Si-site Sn in free-standing WSi2N4 single layer / rev-vdW-DF2 / most stable charge state for EF at midgap: -1 e
five-coordinate site of GaF3(01-12), reaction Ga(acac)* + F* + Sn(acac)2(g) → Ga(acac)2* + SnF(acac)(g) at a top Ga atom (originally bonded to 5 F), 2.01 nm² cell / RPBE//r2SCAN+rVV10 (remark: not checked against measurements; a state may be metastable) / ligand uptake energy (negative = exothermic): 1.33 eV
clean Si(001)-(2×1) under +3.0% biaxial strain, reaction SiH3CH3(g) → SiH2CH3* + H* (dissociative adsorption) at the two atoms of one dimer (bare Si and bare Si), 2.51 nm² cell / HSE06-D3(BJ)//r2SCAN+rVV10 (remark: not checked against measurements) / adsorption energy of the reactant before it reacts (negative values mean binding): -0.72 eV / reaction energy ΔE, separated reactants → product: -2.45 eV
isolated neutral Br–Cd atom pair, lowest electronic state found, spin-unrestricted / scalar-relativistic r2SCAN / expectation value of the total spin-squared operator S² at r = 0.3 Å: 0.75 / expectation value of the total spin-squared operator S² at r = 0.35 Å: 0.75 / expectation value of the total spin-squared operator S² at r = 0.4 Å: 1.22 / expectation value of the total spin-squared operator S² at r = 0.45 Å: 1.36 / expectation value of the total spin-squared operator S² at r = 0.5 Å: 1.37 / expectation value of the total spin-squared operator S² at r = 0.6 Å: 0.76
3R-MoS2 (R3m), oxygen at an interstitial site (O(i)), with the pure elements as reservoirs / r2SCAN+rVV10 with HSE06 band edges (remark: a lower state may be missing; not checked against measurements) / formation energy ΔEf with the Fermi level at the center of the bandgap: -0.21 eV / stable charge state q at midgap EF: 0.00 e
the reactant complex of the gas-phase reaction Ru(C2H5)Cp(CO) + HOSiH2OSiH2OH → RuH(OSiH2OSiH2OH)(C2H5)Cp(CO), singlet; second reactant: a molecular model of a pair of neighbouring silanols; surface modeled: silica / ωB97X-D3(BJ) / ΔS with respect to the free reactants at 298 K and 1 bar: -188.1 J/(mol K) / overall charge on the first reactant's atoms by Hirshfeld (stockholder) partitioning: 0.13 e
bare C54-phase TiSi2(001), surface Ti atom (bonded to 8 Si, and to I of the adsorbate; level with the adsorbate-free surface's top heavy atom; one of 2 alike) beside intact adsorbed SiH2I2, coverage 0.64 per nm² / r2SCAN ΔSCF on r2SCAN+rVV10 geometries (remark: its lab check passed, but had no case like this; the thin slab distorts; the surface is metastable, as it has a lower form; its calibration, in a metal, may not carry over; at best metastable, as a reacted form is lower) / Ti 2p3/2 XPS peak position on a Fermi-referenced binding-energy scale calibrated with one measured line: 453.84 eV
the reaction HCOOH* → CHOH* + O* on Mo(110) precovered with 1.7 PhEt per nm², 1.75 nm² cell, PhEt: ethylbenzene / harmonic transition-state theory on optB88-vdW//rev-vdW-DF2 (remark: the same calculation in rev-vdW-DF2 missed its lab check on clean surfaces' barriers; the search may have missed a lower arrangement of the layer) / log10 of the rate constant of the forward reaction in s⁻¹ at 200 °C: 7.9 / log10 of the rate constant of the forward reaction in s⁻¹ at 300 °C: 8.8 / log10 of the rate constant of the forward reaction in s⁻¹ at 400 °C: 9.5 / 300 °C reverse rate constant per site at unit coverages, log10(k/s⁻¹): -1.3
alpha-MoSi2 (I4/mmm), molybdenum-site ruthenium (RuMo) / RPBE (remark: not checked against measurements) / relaxation volume: -1.7 Å3 / dE_f/dε for biaxial strain in the (001) plane, tension positive: -2 meV/% / dE_f/dε (uniaxial stress ∥ [100], tensile ε > 0): -1 meV/%
AlCo (Pm-3m), slip by 1/2[1-11] on the (110) plane, under 2% compressive biaxial strain in the plane / r2SCAN (remark: not checked against measurements) / γus (normal and lateral relaxation): 1516 mJ/m² / fraction of the full slip at which the generalized stacking fault energy peaks, also relaxed laterally: 0.5
aqueous conversion of [CuF(OH)(H2O)3] (square pyramidal, doublet) to [CuF(OH)(H2O)4] (octahedral, doublet), balanced by liquid water / LC-ωPBE-D3(BJ)/SMD//B3LYP-D4 with no outer waters (remark: not checked against measurements) / standard Gibbs energy difference (products − reactants) at 25 °C: 12.3 kJ mol⁻¹
Si0.5Ge0.5(100)-(2×1), with one H on each dimer atom, after replacing 3.3 H per nm² by I, reaction H(surface) + 1/2 I2(g) → I(surface) + 1/2 H2(g), 1.23 nm² cell / RPBE//r2SCAN+rVV10 (remark: r2SCAN+rVV10 missed its lab check on metals; one random arrangement of the alloy) / cumulative average reaction energy up to this coverage, starting from zero: -0.76 eV